Computed values

PET-OMat-S (machine-learned potential) predicts that BaZnHgAlGe [C2] has an energy of mixing from BaZn2AlGe and BaHg2AlGe in the Imm2 structure of -24.40 meV/atom.